PET-OMat-S (machine-learned potential) gives orthorhombic Zr3Ti2NbSn2Pb (Amm2) a transverse speed of sound in a polycrystal of 2.321 km/s and an elastic Debye temperature of 278.8 K.
GGA-PBEsol gives hexagonal IrNi5 (P-62m) a transverse speed of sound in a polycrystal of 2.771 km/s and an elastic Debye temperature of 414.5 K.
PET-MAD-S 1.6 (machine-learned potential) gives Cu4ScInAl2Se8 (Amm2) a transverse speed of sound in a polycrystal of 2.006 km/s and an elastic Debye temperature of 236.7 K.
PET-OMat-S (machine-learned potential) predicts that HgMg2SeSTe (Cm) has a transverse speed of sound in a polycrystal of 1.816 km/s and an elastic Debye temperature of 197.9 K.
PET-OMat-S (machine-learned potential) predicts that orthorhombic Ba3Au3In6Si2Ge (Fmm2) has a transverse speed of sound in a polycrystal of 1.795 km/s and an elastic Debye temperature of 200.5 K.
MACE-MPA-0 (machine-learned potential) gives Ta2Te5Se3 (Pm) a transverse speed of sound in a polycrystal of 1.789 km/s and an elastic Debye temperature of 195.7 K.
PET-OMAD-S (machine-learned potential) gives monoclinic Pd8Ag5Au (C2/m) a transverse speed of sound in a polycrystal of 1.974 km/s and an elastic Debye temperature of 265.9 K.
PET-OMAD-S (machine-learned potential) predicts that Cs3La3TeS5 (Cm) has a transverse speed of sound in a polycrystal of 1.774 km/s and an elastic Debye temperature of 183.9 K.